Computed values

compound  space group  system  theory  remark  result
otherwise bare β2(2×4)-reconstructed GaAs(001) surface  -  reaction C(CH3)3* → H* + CH2C(CH3)2(g) (β-hydride elimination; the group's β H atom goes to the Ga atom that bore the alkyl) at a threefold atom at the trench's edge and the dimer atom that it bears (Ga-C(CH3)3 and bare As), 2.55 nm² supercell  rev-vdW-DF2//r²SCAN+rVV10  not checked against measurements  overall reaction energy, products separated 1.24 eV; energy of reaction to the adsorbed products (desorption not included) 0.87 eV; desorption energy of the gaseous product 0.37 eV
InAl7N8  Cm  platinum at the aluminum position (Pt_Al), ordered-alloy cell, site 2a, N coordination number 4, mean interatomic distance to these N atoms 1.91 Å  DD-RSH-CAM  spin-orbit coupling matters here, and is left out; less sure for a partly filled d or f shell  charge-state transition level (2+/1+) referenced to the VBM 0.71 eV; charge-state transition level (2+/1+) under the CBM 4.51 eV; charge-state transition level (1+/0) referenced to the VBM 1.66 eV; charge-state transition level (1+/0) under the CBM 3.56 eV; charge-state transition level (0/1-) referenced to the VBM 2.94 eV; charge-state transition level (0/1-) under the CBM 2.28 eV
rutile tin(IV) oxide  -  rhenium dopant on a tin site, charge +2, spin 1/2, about D2h symmetry, nucleus: O with 3 Sn at 2.04 to 2.07 Å, 5.67 Å from the atom with the most spin, mean of 4 alike  HSE06  -  ¹⁷O principal hyperfine coupling constant (smallest in magnitude) -0.48 MHz; principal component of A(¹⁷O) with the second-largest magnitude -0.49 MHz; ¹⁷O HFC principal value Aii (greatest in magnitude) -1.05 MHz; core contribution to the ¹⁷O Fermi contact term 0.09 MHz
2H-WS2 (P63/mmc) with C on 2.08% of the S sites (7.7×10²⁰ cm⁻³)  -  bulk layered crystal, periodic array of neutral dopants, at the undoped r2SCAN+rVV10 lattice, no spin-orbit coupling  LAK on r²SCAN+rVV10 geometries  not checked against measurements  relative valence-band velocity after folding correction, at a hole filling of one per dopant 0.72; percentage of spectral weight left in the unfolded valence band at the level reached if each dopant contributed one hole 76 %; C-projected weight of the valence band at the energy reached by one hole per dopant 2.5 %; undoped-host share of the valence band on the replaced atom at the Fermi level for one hole per dopant 0.7 %
HfO2  Pca2_1  scandium–silicon defect pair (Sc_Hf–Si_Hf), charge -2, spin 1/2, about C1 symmetry, nucleus: Sc with 7 O at 2.13 to 2.35 Å, part of the defect, 3.25 Å from the atom with the most spin  PBEsol on HSE06 geometries  the electron may be partly the host's own  atomic spin population (Voronoi partitioning) 0.011 electrons
monolayer of MoS2  -  one impact of a neutral 50 eV Ar atom, incident at 75° from the normal, on a line that passes 1.18 Å from S at the top and 0.63 Å from S at the top, slab at 0 K  r²SCAN molecular dynamics  one trajectory, not a mean  final kinetic energy of the remaining atoms after 227 fs 2.35 eV; ΔE_pot at end of run (227 fs) 2.31 eV; energy extracted by the damping forces emulating the rest of the solid over the whole 227 fs run 0.53 eV
reactant complex of the gas-phase ligand exchange AlF3 + Si(CH3)3(N(CH3)2) → Al(N(CH3)2)F2 + SiF(CH3)3  -  total electron spin 0  PBE0-D3(BJ)//ωB97X-D3(BJ)  not checked against measurements  enthalpy minus the summed enthalpies of the isolated reactants, all at 298 K -183.0 kJ mol⁻¹
β-ZrF4(100) with one extra ZrF4 unit  -  ligand transfer F* + SOCl2 → Cl* + SOFCl, which hands Cl to the added Zr atom (originally bonded to 6 F), 1.54 nm² supercell  transition-state theory on HSE06-D3(BJ)//r²SCAN+rVV10  r2SCAN+rVV10 missed its lab check on barriers; a higher saddle may lie on the way; the barrier may be largely the molecule's release from another site  log10 of the pseudo-first-order rate constant in s⁻¹ per free site, from the gas at 1 Torr and 150 °C -5.5; log10 of the pseudo-first-order rate constant in s⁻¹ per free site, from the gas at 1 Torr and 250 °C -4.4; log10 of the pseudo-first-order rate constant in s⁻¹ per free site, from the gas at 1 Torr and 350 °C -3.6; log10(k/s⁻¹) from the adsorbed state at 150 °C -3.4; log10(k/s⁻¹) from the adsorbed state at 250 °C -0.2; log10(k/s⁻¹) from the adsorbed state at 350 °C 1.9
tetragonal SrTiO3  I4/mcm  zinc at the titanium position (Zn_Ti), charge -1, spin 1/2, about C1 symmetry, nucleus: O with 2 Ti at 1.89 to 2.08 Å and 3 Sr at 2.70 to 2.79 Å, 5.1 Å from the atom with the most spin  DD-PBE0 on HSE06 geometries  this charge is never the stable one; some of the distortion may be the host's own  ¹⁷O hyperfine coupling (Axx + Ayy + Azz)/3 -5.40 MHz; ¹⁷O dipolar hyperfine coupling T (A∥ = a_iso + 2T) -6.98 MHz; atomic spin population (Voronoi partitioning) 0.042 electrons
missing Si atom close to the HfO2/Si(001) heterointerface  -  4.6 Å into the Si from interface 2, the lower (001) face of Si against HfO2, at a site bonded to 4 Si  HSE06  one site in one model; a nearby site is lower; a lower state of another sort isn't counted; the defect moves or rebonds away from this site; not converged with the cell's size; this method missed its lab check  E(0/-1) − EV, with EV of Si 0.91 eV; energy from the 0/-1 defect level up to the conduction band minimum of silicon 0.21 eV; (0/-1) charge transition level above the VBM of amorphous HfO2 3.73 eV; energy from the 0/-1 transition level up to the amorphous HfO2 CBM 1.82 eV; E(-1/-2) − EV, with EV of Si 0.98 eV; energy from the -1/-2 defect level up to the conduction band minimum of silicon 0.15 eV
ZnInGaO4  R3m  interstitial Si, ordered model, charge +4, no free-carrier scattering, 1e20 defects/cm³  r²SCAN + T-matrix and Boltzmann transport  this method missed its lab check on dopants that give free carriers; the defect's scattering is probably a little low; the real, disordered material conducts heat much less well; rough, as an atom is too loosely held to be harmonic; its structure depends on the supercell's size  lattice thermal conductivity perpendicular to the c axis at 300 K 10.9 W/(m K); lattice thermal conductivity along the c axis at 300 K 7.55 W/(m K)
bare RuAl(110)  -  ordered monolayer of the phosphonic acid C12H27O3P (R-PO(OH)2 → RPO3H* + ½ H2, R = dodecyl), 3.99 molecules per nm², 1 per cell  optB88-vdW on rev-vdW-DF2 geometries  not checked against measurements; r2SCAN+rVV10's magnetism here may be an artefact  average reaction energy per adsorbate (uncoated surface and gas as reference, negative = favourable) -3.39 eV
gas-phase oxidative-addition TS for IrCl3 + SiH2Cl2 → IrH(SiHCl2)Cl3  -  triplet PES, step 2/2  ωB97X-D3(BJ)  -  imaginary frequency magnitude 444 1/cm; net charge of the first reactant fragment from Hirshfeld population analysis -0.20 e; net spin population on the first reactant fragment 1.86
monoclinic (P21/c) Hf0.5Zr0.5O2 with Y on 3.12% of cation sites and F on 1.56% of anion sites  -  zero stress, one Zr16Hf15YO63F special quasirandom structure (SQS)  LDA  -  direction-averaged clamped-strain static permittivity 18.3; lowest principal static κ at fixed strain 15.0; median principal value of the static relative permittivity tensor, constant strain 19.0; highest principal component of the static clamped-strain permittivity 20.8
amorphous In-Ga-Zn oxide (In:Ga:Zn = 1:2:1)  -  In atom (with a share of the trapped electrons; neighbours O at 2.08, 2.19, 2.31 and 2.38 Å; nearest metal Ga at 2.71 Å; 3.11 Å from the defect) at an O vacancy holding one H (charge -1; as H on metal; the missing O was bonded to 1 In and 2 Ga; nearest metals Ga at 1.9 Å, In at 2.0 Å, Ga at 2.5 Å, Zn at 2.7 Å and In at 3.1 Å)  LAK on r²SCAN geometries  such values missed their lab check, which had only other elements; a learned potential made the glass; metals trap two of the electrons, and in HSE06 such forms are almost never as stable as charge +1; includes a lasting rearrangement of the glass  C_Q (e²qQ/h) of ¹¹⁵In -328 MHz; electric-field-gradient (EFG) asymmetry η 0.47
bare α-Al2O3(0001)  -  etch step Br2(g) → Br (on 1 Al) + Br (on 1 O), with the surface's O-Al formed (Br2 breaking its Br-Br bond), 1.37 nm² cell  transition-state theory on rev-vdW-DF2//r²SCAN+rVV10  not checked against measurements  common logarithm of the rate in s⁻¹ per empty site for crossing the barrier from the gas at 1 Torr and 600 °C 3.8; log10(k/s⁻¹) for barrier crossing from the adsorbed state at 25 °C 5.7; log10(k/s⁻¹) for barrier crossing from the adsorbed state at 250 °C 8.6; log10(k/s⁻¹) for barrier crossing from the adsorbed state at 600 °C 10.1
In-doped 4H-SiC (P6₃mc, 0.781% of C sites substituted, 3.8×10²⁰ cm⁻³)  -  ordered array of neutral impurities on hexagonal (h) sites, 4 nearest-neighbor Si, pure host's r2SCAN lattice, local symmetry 3m, spin-orbit coupling neglected  TASK on r²SCAN geometries  not checked against measurements; another form is close in energy, and other methods may prefer it  dopant scattering strength for holes 0.06 eV from the band edge at scattering vector 0.31 Å⁻¹, as rms matrix element times cell volume 77 eV Å³
aqueous [Sn(H2PO4)2(OH)2(H2O)2]  -  octahedral, singlet, ligand bound by 2 phosphoryl O, protonated at phosphoryl O ×4; ligand, in any protonation state: phosphate  B3LYP-D4/C-PCM with 12 explicit outer waters  -  average Sn–O(phosphoryl) bond length 2.077 Å; mean Sn–O(hydroxo) distance 2.032 Å; mean Sn–O(water) bond distance 2.157 Å; number of hydrogen bonds donated to outer-sphere water molecules 6; number of hydrogen bonds donated to the solute by outer-shell water molecules 6
MoN  Pnma  Pt_i migration, setting with b shortest and a longest  optB86b-vdW on r²SCAN geometries  not checked against measurements; the perfect host can distort, which makes this less sure  migration energy along [010] 2.95 eV; Em in the (100) plane 3.28 eV; upper-bound activation energy for migration in three dimensions 3.68 eV; formation energy of the highest transition state for Pt migration, referenced to bulk Pt 10.68 eV; energy of the true interstitial relative to the lowest-energy configuration, in which it occupies a host site 1.56 eV; direct interstitial hopping barrier (no intermediate substitutional configuration) 2.15 eV
amorphous Si3N4 with NH2 and NH surface densities of 4.3 and 4.3 nm⁻²  -  etch step (*N)SiF3 + HCl(g) → *NH + SiClF3(g) (HCl breaking the last Si-N back bond; once the site has reacted with 2 HF), at the silicon atom originally bound to fluorine at 1.57, 1.58 and 1.59 Å and to nitrogen at 1.68 Å, with the 1.68 Å bond being cleaved, 1.16 nm² slab model  HSE06-D3(BJ)//r²SCAN+rVV10  r2SCAN+rVV10 missed its lab check on barriers; a higher saddle may lie on the way; a proton is already shared or passed in the adsorbed state; its edge-sharing tetrahedra may be unusually reactive; one patch of a glass that a learned potential made; one site of one small amorphous model; the reference surface relaxed to a lower form; the surface is metastable, as it has a lower form  activation barrier relative to the adsorbed reactants 3.30 eV
h-BN  P6_3/mmc  aluminum–boron defect pair (Al_B–B_N), at the measured lattice, charge -2, atom: N with 2 B at 1.41 Å and 1 Al at 1.77 Å, 1.8 Å from the defect  PBEsol ΔSCF on r²SCAN geometries  such values missed their lab check  ΔEB(N 1s) relative to the perfect crystal -2.72 eV
monoclinic Hf0.5Zr0.5O2 (P21/c) alloyed with Sc and P at 9.38% and 9.38% of the metal sites, respectively  -  zero stress, one Hf13Zr13Sc3P3O64 special quasirandom structure (SQS)  HSE06 on r²SCAN+rVV10 geometries  not checked against measurements  highest occupied state relative to that of the ferroelectric Pca2_1 phase (anion alignment) 0.07 eV; conduction-band-minimum shift from the polar Pca21 phase's value, anion-aligned -0.22 eV
low-cristobalite SiO2 (101) facet terminated by single silanols at 4.9/nm²  -  C atom (in C5H7CuO2; bonded to H and 2 C) of the adsorbed product of the step O-H* + Cu(acac)2 → O-Cu(acac)* + Hacac, coverage = 0.61/nm2  HSE06 ΔSCF on r²SCAN+rVV10 geometries  its lab check passed, but had no case like this; the product may have lower forms  BE(C 1s) relative to E_vac of the surface prior to adsorption (single-line experimental calibration) 290.25 eV
amorphous oxide with a metal composition of In:Ga:Zn = 2:1:2  -  O atom (bonded to 2 In, 1 Ga and 1 Zn at 2.00 to 2.43 Å), defect-free quenched configuration #6  r²SCAN with semicore states  such values missed their lab check; a learned potential made the glass  ¹⁷O quadrupolar coupling constant C_Q -3.58 MHz